Calculated properties

We ran PBE on NiIn4 intermetallic (Ccce, orthorhombic) and found that its mean density of states in a window of roughly ±0.2 eV centred on EF is 0.500 states/eV per atom. We ran r2SCAN+rVV10 on the (001) face of lithium titanium oxide (LiTiO2) (I4_1/amd, tetragonal) (6.3-Å-thick slab) and found that its mean density of states in a window of roughly ±0.2 eV centred on EF is 0.253 states/eV per atom. When the (100) face of TiCd intermetallic (P4/nmm, tetragonal) (8.6-Å-thick slab) is calculated with PBE, the mean density of states in a window of roughly ±0.2 eV centred on EF is 1.055 states/eV per atom. We ran LDA on the (010) face of Nb2AsP (Imm2, orthorhombic) (6.8-Å-thick slab) and found that its mean density of states in a window of roughly ±0.2 eV centred on EF is 0.644 states/eV per atom. When the (001) face of W3Ge2Si4 (C2/m, monoclinic) (9.0-Å-thick slab) is calculated with PBE, the mean density of states in a window of roughly ±0.2 eV centred on EF is 0.506 states/eV per atom. We ran PBE on VTiGe2Si2 (F222, orthorhombic) and found that its mean density of states in a window of roughly ±0.2 eV centred on EF is 0.366 states/eV per atom. When the (001) surface of RhSn (P213) (10.2 Å film) is calculated with LDA, the mean density of states in a window of roughly ±0.2 eV centred on EF is 0.527 states/eV per atom. We ran PBE on the (100) face of nickel indium antimonide (Ni2InSb) (Pmn2_1, orthorhombic) (5.7-Å-thick slab) and found that its mean density of states in a window of roughly ±0.2 eV centred on EF is 0.614 states/eV per atom. When the (001) face of Pd (Fm-3m, cubic) (5.9-Å-thick slab) is calculated with PBEsol, the mean density of states in a window of roughly ±0.2 eV centred on EF is 2.377 states/eV per atom. When the (10-10) face of LiAg intermetallic (R-3m, rhombohedral) (5.9-Å-thick slab) is calculated with PBEsol, the mean density of states in a window of roughly ±0.2 eV centred on EF is 0.380 states/eV per atom. When the (010) face of CaSn intermetallic (Cmcm, orthorhombic) (11.3-Å-thick slab) is calculated with PBEsol, the mean density of states in a window of roughly ±0.2 eV centred on EF is 0.475 states/eV per atom. We ran vdW-DF-cx on the (001) surface of MnP-type NiSi (Pnma) (11.1 Å film) and found that its mean density of states in a window of roughly ±0.2 eV centred on EF is 0.380 states/eV per atom. We ran PBE on the (11-20) surface of RhCo2 (P-3m1) (3.9 Å film) and found that its mean density of states in a window of roughly ±0.2 eV centred on EF is 1.536 states/eV per atom, its spin polarization near EF is -51.63 % and its maximum local spin moment is 1.976 μ_B. When a sheet of NbSSe (P63mc) (4 layers) is calculated with PBE+D3(BJ), the mean density of states in a window of roughly ±0.2 eV centred on EF is 0.900 states/eV per atom. We ran RPBE on the (11-20) face of titanium molybdenum nitride (TiMoN2) (P-6m2, hexagonal) (5.2-Å-thick slab) and found that its mean density of states in a window of roughly ±0.2 eV centred on EF is 0.695 states/eV per atom. When tantalum tungsten molybdenum silicide (TaWMoSi6) (Fmm2, orthorhombic) is calculated with PBEsol, the mean density of states in a window of roughly ±0.2 eV centred on EF is 0.275 states/eV per atom. We ran PBEsol on the (010) face of hafnium titanium carbide (HfTiC) (Cmmm, orthorhombic) (15.3-Å-thick slab) and found that its mean density of states in a window of roughly ±0.2 eV centred on EF is 0.639 states/eV per atom. We ran r2SCAN on the (010) surface of ZrRuP (Pnma) (3.9 Å film) and found that its mean density of states in a window of roughly ±0.2 eV centred on EF is 0.711 states/eV per atom. We ran PBEsol on a thin film exposing the (111) face of La3Mg intermetallic (around 9 angstroms thick, outermost lanthanum swapped out for titanium) and found that its mean density of states in a window of roughly ±0.2 eV centred on EF is 1.411 states/eV per atom, its spin polarization near EF is 1.08 % and its maximum local spin moment is 0.829 μ_B. When the (100) face of Pt2GeSi (Pmn2_1, orthorhombic) (5.4-Å-thick slab) is calculated with PBE, the mean density of states in a window of roughly ±0.2 eV centred on EF is 0.455 states/eV per atom. When a thin film exposing the (111) face of Co (around 8 angstroms thick, outermost cobalt swapped out for silver) is calculated with PBEsol, the mean density of states in a window of roughly ±0.2 eV centred on EF is 0.451 states/eV per atom, the spin polarization near EF is -34.26 % and the maximum local spin moment is 1.634 μ_B. We ran PBE on the (110) surface of NbAs2 (I4/mmm) (12.0 Å film) and found that its mean density of states in a window of roughly ±0.2 eV centred on EF is 0.501 states/eV per atom. We ran PBE on the (11-20) face of AgCuAl3 intermetallic (P3m1, trigonal) (8.4-Å-thick slab) and found that its mean density of states in a window of roughly ±0.2 eV centred on EF is 0.336 states/eV per atom. When the (0001) face of alpha-Zr (7.8-Å-thick slab) is calculated with PBE, the mean density of states in a window of roughly ±0.2 eV centred on EF is 1.761 states/eV per atom.